Computed values

LaAg5Zn7 (C2); DFT (PBEsol); density of states N(E) averaged over approximately E_F ± 0.4 eV: 0.467 states/eV per atom